Compound & Space group & Case & Functional & Median energy of optical transitions [eV] \\
\hline
cubic AsRh4Sb3Ti4 & P-43m, No. 215 & - & DFT (PBEsol) & 2.837 \\
Rb2SnH5F & I4mm & +2.25% uniaxial strain along [100], other dimensions held & HSE06+BSE & 6.218 \\
orthorhombic Cu2SiTe4Zn & Fmm2, No. 42 & - & hybrid DFT (HSE06) & 4.473 \\
orthorhombic silver indium ditelluride (AgInTe2) & Pna2_1, No. 33 & - & HLE17 & 3.908 \\